Calculated properties

| Crystal | Symmetry | System | Method | Remark | Result |
|---|---|---|---|---|---|
| BiBrCdS2 | C2/m, monoclinic | S-site N, site 4i at 0.08 0 0.76 | HSE06 | - | (-1/0) level relative to the valence band maximum 0.12 eV; (-1/0) level's depth below the conduction band minimum 2.46 eV |
| chalcostibite CuSbS2 | Pnma | neutral S vacancy, site 4c at 0.38 0.25 0.6, S-rich | r2SCAN+rVV10 | - | formation energy before geometry optimization 2.59 eV; change in net magnetisation 0.0 Bohr magnetons |
| monoclinic gallium oxide | - | O-site F paired with O-site N | HSE06 | F_O–N_O(+4) may not be converged | metastable (+3/+4) level relative to the valence band maximum 1.01 eV; metastable (+3/+4) level's depth below the conduction band minimum 3.18 eV |
| Ba2S2SiTe2 | P2_1/m, monoclinic | (1 0 -1) surface plane, Ba-terminated, with Te beneath | r2SCAN+rVV10 | - | surface formation energy 0.3 J/m^2 |
| Mg2TaN3 | Cmc21 | (010) surface, ending in Mg2TaN3 over Mg2TaN3 | r²SCAN | - | calculated surface band gap 1.24 eV |
| nickel selenate (NiSeO4) | Cmcm, orthorhombic | (1 1 2) surface plane, O-terminated, with O beneath, from the bulk band edges | r2SCAN+U | - | EA 5.2 eV |
| Ba2Cu2O13P2Te2 | C2/c, monoclinic | neutral Te vacancy, Te-rich | r²SCAN | - | formation energy before geometry optimization 8.72 eV; change in net magnetisation 2 Bohr magnetons |
| Ca4Ir | I4_1/amd, tetragonal | (1 1 0) surface plane, terminated by 2 Ca, with Ir beneath | r²SCAN | - | out-of-plane displacement of outer calcium atoms (positive away from the slab centre) -0.48 angstrom |
| Cu2MgO4 | I4_1/a, tetragonal | Mg-site Li | HSE06 | further charges may be stable | (-1/+1) level relative to the valence band maximum 0.69 eV; (-1/+1) level's depth below the conduction band minimum 1.43 eV |
| KV4O8 | I4/m | (001) surface, ending in KV4O8 over KV4O8 | r²SCAN | - | mean tensile surface stress (τ_11 + τ_22)/2 -1.0 N/m |
| Cu2HgSSe3Sn | Cm, monoclinic | Hg-site La | HSE06 | - | (0/+1) level relative to the valence band maximum 0.41 eV; (0/+1) level's depth below the conduction band minimum 0.00 eV |
| bismuth triborate (BiB3O6) | Pca2_1, orthorhombic | - | r2SCAN with HSE06 band edges | - | n-type Fermi-level limit below the conduction band edge 1.41 eV |
| digallium pentatelluride (Ga2Te5) | I4/m, tetragonal | Te-site F, site 8h at 0.19 0.33 0 | r2SCAN+rVV10 with HSE06 band edges | further charges may be stable | (-1/+1) level relative to the valence band maximum 1.01 eV; (-1/+1) level's depth below the conduction band minimum 0.50 eV |
| ordered Cd0.5Zn0.5Te | P-4m2, tetragonal | (1 0 0) surface plane, CdTe-terminated, with ZnTe beneath, from the bulk band edges | HSE06 | - | EA 3.8 eV |
| ZrNbO4 | C2/m | (010) surface, ending in ZrNbO4 over ZrNbO4, from the bulk band edges | r²SCAN | - | EA 3.7 eV |
| SrRuO3 | Pnma | dilute As solute | r²SCAN | it replaces Ru | solution energy at the solubility limit 2.07 eV; volume change of the host lattice -3.9 Å³ per solute atom |
| BGeLiO4 | I-4, tetragonal | Li vacancy | r2SCAN with HSE06 band edges | further charges may be stable | luminescence band width at 300 K for capture of an electron by the defect with charge 0 0.87 eV |
| Ca2O2S2Sn | C2/m, monoclinic | (1 1 1) surface plane, O-terminated, with S beneath | r²SCAN | - | surface formation energy 0.6 J/m^2 |
| 2H-tungsten diselenide | - | W-site Na | r2SCAN+rVV10 with HSE06 band edges | - | no. of unpaired e⁻ (charge 0) 1 |
| epsilon-diiron nitride | - | Si as a dilute alloying solute | r²SCAN | it replaces Fe; with a chemical potential of -0.04 eV for the replaced atom | solution energy relative to the elemental solute 0.56 eV |
| zincite (zinc oxide) | - | Zn-site Mg paired with Zn-site Si | HSE06 | shallow levels aren't counted | charge state stable across the entire band gap 2 e |
| Li2Se4SnZn | Pc, monoclinic | self-trapped hole (STH) | r²SCAN | no self-trapped carrier was found | stabilisation energy of the self-trapped state 0.00 eV |
| Ba2GeSe2Te2 | P2_1/m, monoclinic | Ba vacancy, site 2e at 0.23 0.25 0.56, in the growth that favours it most | r2SCAN+rVV10 with HSE06 band edges | - | formation energy at the VBM for charge state +2 1.98 eV; formation energy at the VBM for charge state 0 1.95 eV; formation energy at the VBM for charge state -1 2.02 eV; formation energy at the VBM for charge state -2 2.62 eV |
| As2BK3 | C2/c, monoclinic | (1 1 0) surface plane, KAs-terminated, with K beneath | r2SCAN+rVV10 | - | out-of-plane displacement of outer potassium atoms (positive away from the slab centre) 0.07 angstrom; out-of-plane displacement of outer arsenic atoms (positive away from the slab centre) -0.21 angstrom |
| Br3InMg | Pnma, orthorhombic | (1 0 1) surface plane, In-terminated, with Br, In, 2 Br and Mg beneath | r2SCAN+rVV10 | - | out-of-plane displacement of outer indium atoms (positive away from the slab centre) -0.42 angstrom |
| Mo2C | Pbcn | dilute Sn solute | r²SCAN | it replaces Mo | solution energy at the solubility limit 3.09 eV; volume change of the host lattice 4.7 Å³ per solute atom |
| Cs2I4O11 | P21/c | Ca on Cs's site, site 4e at 0.12 0.25 0.06 | r2SCAN with HSE06 band edges | - | (-1/+1) level relative to the valence band maximum 2.72 eV; (-1/+1) level's depth below the conduction band minimum 1.61 eV |
| O8P2RbV | P2_1/c, monoclinic | vanadium-site Ti | r2SCAN with HSE06 band edges | - | (0/+1) level relative to the valence band maximum 1.05 eV; (0/+1) level's depth below the conduction band minimum 2.44 eV; (-1/0) level relative to the valence band maximum 1.62 eV; (-1/0) level's depth below the conduction band minimum 1.87 eV |
| ordered Mg0.75Hg0.25O | Cmmm, orthorhombic | native O interstitial | r2SCAN with HSE06 band edges | further charges may be stable | (-1/0) level relative to the valence band maximum 2.00 eV; (-1/0) level's depth below the conduction band minimum 0.15 eV; (-2/-1) level relative to the valence band maximum 2.09 eV; (-2/-1) level's depth below the conduction band minimum 0.06 eV |
| gold (Au) | Fm-3m, cubic | Ca as a dilute alloying solute | r²SCAN | it replaces Au | solution energy relative to the elemental solute -2.09 eV; solution energy at the solubility limit 0.63 eV; volume change of the host lattice 6.9 Å³ per solute atom; binding energy E_b of the most strongly bound adjacent solute–vacancy pair 0.09 eV |
| SrSbTe2F | P4/nmm | - | r2SCAN+rVV10 | - | NN Sr–F separation 2.52 angstrom; NN Sb–Te separation 2.75 angstrom |
| Rb2WO4 | C2/m | (001) surface, ending in O over O and Rb | r²SCAN | - | energy of filled surface states above the top of the valence band 0.11 eV; mean tensile surface stress (τ_11 + τ_22)/2 0.4 N/m |